First-principles data

cubic titanium(III) nitride (Fm-3m), Rh impurity, chemical potentials bounded by the elemental phases or spontaneous vacancy formation, competing compounds not considered by optB86b-vdW on r2SCAN geometries (remark: not checked against measurements) => activation energy for interstitial diffusion at equilibrium under Ti-rich conditions, referenced to the most stable site 5.93 eV, activation energy for interstitial diffusion at equilibrium under N-rich conditions, referenced to the most stable site 7.36 eV
WN (Pm-3m), dissolved K, rich limits set by the pure elements or spontaneous vacancies, ignoring other compounds by r2SCAN meta-GGA (remark: not checked against measurements) => activation energy for interstitial diffusion at equilibrium under W-rich conditions, referenced to the most stable site 3.44 eV, activation energy for interstitial diffusion at equilibrium under N-rich conditions, referenced to the most stable site 3.44 eV
cubic nickel disilicide (Fm-3m), Co impurity, chemical potentials bounded by the elemental phases or spontaneous vacancy formation, competing compounds not considered by PBEsol on r2SCAN geometries (remark: not checked against measurements) => activation energy for interstitial diffusion at equilibrium under Ni-rich conditions, referenced to the most stable site 3.63 eV, activation energy for interstitial diffusion at equilibrium under Si-rich conditions, referenced to the most stable site 4.81 eV
orthorhombic titanium monosilicide (Pnma), Pd impurity, chemical potentials bounded by the elemental phases or spontaneous vacancy formation, competing compounds not considered by optB86b-vdW on r2SCAN geometries (remark: not checked against measurements) => activation energy for interstitial diffusion at equilibrium under Ti-rich conditions, referenced to the most stable site 4.94 eV, activation energy for interstitial diffusion at equilibrium under Si-rich conditions, referenced to the most stable site 4.24 eV
trigonal divanadium nitride (P-31m), Mn impurity, chemical potentials bounded by the elemental phases or spontaneous vacancy formation, competing compounds not considered by optB86b-vdW on r2SCAN geometries (remark: not checked against measurements; this route is in doubt) => activation energy for interstitial diffusion at equilibrium under V-rich conditions, referenced to the most stable site 3.63 eV, activation energy for interstitial diffusion at equilibrium under N-rich conditions, referenced to the most stable site 5.27 eV
Pd2Si (P-62m), dissolved Ag, rich limits set by the pure elements or spontaneous vacancies, ignoring other compounds by RPBE on r2SCAN geometries (remark: not checked against measurements; this route is in doubt) => activation energy for interstitial diffusion at equilibrium under Pd-rich conditions, referenced to the most stable site 4.07 eV, activation energy for interstitial diffusion at equilibrium under Si-rich conditions, referenced to the most stable site 3.87 eV
cubic trimolybdenum silicide (Pm-3n), Co impurity, chemical potentials bounded by the elemental phases or spontaneous vacancy formation, competing compounds not considered by RPBE on r2SCAN geometries (remark: not checked against measurements) => activation energy for interstitial diffusion at equilibrium under Mo-rich conditions, referenced to the most stable site 4.81 eV, activation energy for interstitial diffusion at equilibrium under Si-rich conditions, referenced to the most stable site 4.37 eV
cubic ruthenium monosilicide (Pm-3m), Re impurity, chemical potentials bounded by the elemental phases or spontaneous vacancy formation, competing compounds not considered by RPBE on r2SCAN geometries (remark: not checked against measurements) => activation energy for interstitial diffusion at equilibrium under Ru-rich conditions, referenced to the most stable site 8.34 eV, activation energy for interstitial diffusion at equilibrium under Si-rich conditions, referenced to the most stable site 8.81 eV
tetragonal tantalum nitride Ta4N5 (I4/m), Sb impurity, chemical potentials bounded by the elemental phases or spontaneous vacancy formation, competing compounds not considered by PBEsol on r2SCAN geometries (remark: not checked against measurements; a lower, disordered structure isn't counted; a lower resting form isn't counted; this route is in doubt) => activation energy for interstitial diffusion at equilibrium under Ta-rich conditions, referenced to the most stable site 5.75 eV, activation energy for interstitial diffusion at equilibrium under N-rich conditions, referenced to the most stable site 7.19 eV
hexagonal tantalum(III) nitride (P-6m2), In impurity, chemical potentials bounded by the elemental phases or spontaneous vacancy formation, competing compounds not considered by PBEsol on r2SCAN geometries (remark: not checked against measurements) => activation energy for interstitial diffusion at equilibrium under Ta-rich conditions, referenced to the most stable site 13.44 eV, activation energy for interstitial diffusion at equilibrium under N-rich conditions, referenced to the most stable site 16.11 eV
orthorhombic zirconium disilicide (Cmcm), Be impurity, chemical potentials bounded by the elemental phases or spontaneous vacancy formation, competing compounds not considered by PBEsol on r2SCAN geometries (remark: not checked against measurements) => activation energy for interstitial diffusion at equilibrium under Zr-rich conditions, referenced to the most stable site 4.07 eV, activation energy for interstitial diffusion at equilibrium under Si-rich conditions, referenced to the most stable site 2.93 eV
cubic trinickel silicide (Pm-3m), Ru impurity, chemical potentials bounded by the elemental phases or spontaneous vacancy formation, competing compounds not considered by optB86b-vdW on r2SCAN geometries (remark: not checked against measurements; this route is in doubt) => activation energy for interstitial diffusion at equilibrium under Ni-rich conditions, referenced to the most stable site 4.21 eV, activation energy for interstitial diffusion at equilibrium under Si-rich conditions, referenced to the most stable site 4.81 eV
cubic zirconium(IV) carbide (Fm-3m), Mo impurity, chemical potentials bounded by the elemental phases or spontaneous vacancy formation, competing compounds not considered by RPBE on r2SCAN geometries (remark: not checked against measurements) => activation energy for interstitial diffusion at equilibrium under Zr-rich conditions, referenced to the most stable site 8.03 eV, activation energy for interstitial diffusion at equilibrium under C-rich conditions, referenced to the most stable site 8.91 eV
orthorhombic dinickel silicide (Pnma), V impurity, chemical potentials bounded by the elemental phases or spontaneous vacancy formation, competing compounds not considered by r2SCAN meta-GGA (remark: not checked against measurements) => activation energy for interstitial diffusion at equilibrium under Ni-rich conditions, referenced to the most stable site 4.74 eV, activation energy for interstitial diffusion at equilibrium under Si-rich conditions, referenced to the most stable site 4.91 eV
Ti5Si3 (P63/mcm), dissolved Ir, rich limits set by the pure elements or spontaneous vacancies, ignoring other compounds by RPBE on r2SCAN geometries (remark: not checked against measurements; this route is in doubt) => activation energy for interstitial diffusion at equilibrium under Ti-rich conditions, referenced to the most stable site 2.18 eV, activation energy for interstitial diffusion at equilibrium under Si-rich conditions, referenced to the most stable site 2.11 eV
trigonal niobium subnitride (P-31m), Mg impurity, chemical potentials bounded by the elemental phases or spontaneous vacancy formation, competing compounds not considered by RPBE on r2SCAN geometries (remark: not checked against measurements) => activation energy for interstitial diffusion at equilibrium under Nb-rich conditions, referenced to the most stable site 6.71 eV, activation energy for interstitial diffusion at equilibrium under N-rich conditions, referenced to the most stable site 7.93 eV